DFT results

dissociation of C4H5NO2 into H⁺ and C4H4NO2⁻ in aqueous solution, ligand, in any protonation state: succinimidate by ωB97M-V/SMD//B3LYP-D4 with 12 explicit outer waters plus a DLPNO-CCSD(T) correction found without them (remark: the method's mean absolute error on like measurements is 1.0 log units; a structure keeps a stray imaginary mode) -> ionisation constant pKa at 25 °C 9.2
cobalt–tin neutral-atom pair in isolation, lowest electronic state found, unrestricted calculation by scalar-relativistic Hartree-Fock (remark: unlike r2SCAN's) -> twice the total spin projection (2S_z) at 0.6 Å 3, twice the total spin projection (2S_z) at 1.2 Å 3, twice the total spin projection (2S_z) at 1.3 Å 5, twice the total spin projection (2S_z) at 1.4 Å 5, twice the total spin projection (2S_z) at 1.5 Å 5, twice the total spin projection (2S_z) at 1.6 Å 5
a proton bound to N at the 180° domain wall on (11-20) in wurtzite AlN, the armchair inversion boundary, charge +1, one defect per 107 Å² of wall, wall moving held flat by r²SCAN+rVV10 (remark: not checked against measurements; the defect partly reverses its neighbours; uncorrected for its images' field, which can attract the wall) -> barrier to the wall stepping through the defect in the more favorable direction 2.313 eV, activation energy for the domain wall to step through the defect (harder direction) 2.313 eV, overall activation energy for the domain wall to cross the defect, easier direction 2.523 eV, overall barrier to wall passage through the defect, higher-barrier direction 2.524 eV
isolated Li adatom on free-standing 1H-phase monolayer MoS2 with one S vacancy in the top surface, strained biaxially by +2% (tensile), transition state for permeation through the layer by r²SCAN+rVV10 -> z (mid-plane of the sheet = 0) -0.02 Å, QTAIM charge of Li 0.80 e, Li magnetic moment (Hirshfeld) 0.08 μ_B, total spin moment M_tot 3 μ_B, d_min(Li–Mo) 2.21 Å, d_min(Li–S) 2.29 Å
the Si vacancy on Si/Ti-terminated FeB-type TiSi(001), ideal cut, lowest-energy termination by PBEsol + transition-state theory with r²SCAN vibrations (remark: the same calculation in r2SCAN missed its lab check on pure metals' adatoms; this ideal face wouldn't be stable in equilibrium) -> base-10 logarithm of the defect diffusion coefficient (cm²/s) across [010] at 300 °C -23.6, log10 of the surface mass-transport diffusivity δD (cm³/s) at 100 °C across [010], stoichiometric crystal -63.6, log10 of the surface mass-transport diffusivity δD (cm³/s) at 300 °C across [010], stoichiometric crystal -44.0, log10 of the surface mass-transport diffusivity δD (cm³/s) at 400 °C across [010], stoichiometric crystal -38.6
Pca2₁ ZrO2 with 12.5% Gd on cation sites, compensated by vacancies on 3.12% of O sites, (111) film, 0% epitaxial strain, one Zr28Gd4O62 SQS supercell by r²SCAN+rVV10 (remark: a more distorted form of the stress-free polar phase is lower) -> average AIM (Bader) charge of Gd 2.22 e, average AIM (Bader) charge of Zr 2.68 e, average AIM (Bader) charge of O -1.35 e
amorphous In-Zn oxide (In:Zn = 1:2), Zn atom (bonded to 4 O at 1.89 to 2.11 Å), defect-free, quenched sample 2 by r2SCAN (remark: such values missed their lab check; a learned potential made the glass) -> ⁶⁷Zn quadrupolar coupling constant C_Q 28.3 MHz, electric-field-gradient (EFG) asymmetry η 0.50
OH⁻ attack on a Si(OH)3-GeH3 cluster representing SiGe with Si–Ge bond rupture in aqueous medium, 3 extra explicit H2O, [etchant] = 1 M, associative pathway by r²SCAN-D4/SMD//B3LYP-D4 (remark: this method missed its lab check) -> reactant-complex free energy at 25 °C, referenced to the free reactants -22.3 kJ mol⁻¹, Gibbs free energy difference ΔG at 25 °C of transition state 1 (Si-O formation accompanied by H transfer) with respect to the sum of the isolated reactants 32.7 kJ mol⁻¹, Gibbs free energy at 25 °C of adduct intermediate Int1 referenced to the infinitely separated reactants 5.8 kJ mol⁻¹, G_rel(TS2) at 25 °C (Si–Ge bond rupture, isolated reactants = 0) 6.9 kJ mol⁻¹, ΔG(separated reactants → Int2) at 25 °C, with the bond cleaved and a new substituent on the central atom -46.4 kJ mol⁻¹, G_rel of the 3rd TS (H transfer, T = 25 °C, zero at separated reactants) -38.1 kJ mol⁻¹